{"compound": "amorphous InGaZnO4 of low density (5.53 g/cm³)", "system": "In atom (bonded to 6 O at 2.11 to 2.24 Å), defect-free, quenched sample 8", "method": "HSE06 on r²SCAN geometries", "remark": "such values missed their lab check, which had only other elements; a learned potential made the glass", "¹¹⁵In C_Q [MHz]": 155}